Computed values

optB88-vdW gives tetragonal Al6CuTi [P4/mmm, No. 123] a calculated band gap E_g of 0.00 eV.
r2SCAN+D3(BJ) gives trigonal Ga6SSe5 [P3m1, No. 156] (at 1.5 GPa) a mean atomic volume of 23.0 Å³/atom.
r2SCAN+rVV10 gives orthorhombic copper(II) fluoride (CuF2) [Cmce, No. 64] a calculated band gap E_g of 1.08 eV.
LDA gives tetragonal ordered Pt4CuZn0.5Hg0.5 [I4/mmm, No. 139] a calculated band gap E_g of 0.00 eV.
PBEsol gives Y3Zn2Al [P4/mmm] a D(E) averaged from about 0.2 eV below to about 0.2 eV above E_F of 0.849 states/eV per atom, a Hill-averaged shear modulus G_H of 37.13 GPa, an aggregate Young's modulus Y (VRH) of 94.20 GPa, a C11 of 95.15 GPa, a C12 of 49.96 GPa and a C13 of 57.28 GPa.
HSE06 predicts that gallium phosphide (GaP) has a calculated band gap E_g of 2.35 eV. In experiments on it, the band gap is 2.25 eV (zincblende, 300 K).
PBEsol+SOC gives orthorhombic Ag4NiRh [Pmmm, No. 47] (lattice fixed to that of RhPdAg4) a D(E) averaged from about 0.2 eV below to about 0.2 eV above E_F of 0.868 states/eV per atom, a maximum site-projected spin moment of 0.479 μB and a max. abs. orbital moment on a single atom of 0.085 μB.
CHGNet 0.3.0 (machine-learned potential) predicts that orthorhombic Ba2CoO3 [Immm, No. 71] has a Hill-averaged shear modulus G_H of 22.00 GPa, an aggregate Young's modulus Y (VRH) of 59.00 GPa, a Poisson's ratio (Voigt–Reuss–Hill average) of 0.341, a speed of sound (longitudinal, polycrystalline) of 3.946 km s⁻¹, a transverse elastic wave velocity in the polycrystal of 1.939 km s⁻¹ and an elastic Debye temperature θ_D of 247.2 K.
r2SCAN gives monoclinic gadolinium pyrosilicate (Gd2Si2O7) [C2/m, No. 12] (remark: without LO-TO splitting) a top zone-centre optical mode of 1065 1/cm.
AM05 predicts that WC-type molybdenum phosphide (shear strain of +2.25% between the [11-20] and [1-100] directions) has a D(E) averaged from about 0.2 eV below to about 0.2 eV above E_F of 0.383 states/eV per atom, an average v_F of 6.311 10⁵ m/s, a directionally averaged bare plasma frequency of 5.583 eV, a direction-averaged resistivity scaling figure of merit (ρ_0λ) of 11.01 10⁻¹⁶ Ω m², a ΔE vs. the undeformed cell of 2.594 meV/atom and a shear stress component of 2.621 GPa.
r2SCAN+SOC gives monoclinic OTa6 [C2/m, No. 12] ((001) in-plane biaxial strain of +2.4%) a mean atomic volume of 16.7 Å³/atom.
vdW-DF3-opt2 gives tetragonal strontium orthosilicate (Sr2SiO4) [I4/mmm, No. 139] (remark: without LO-TO splitting) a top zone-centre optical mode of 612 1/cm.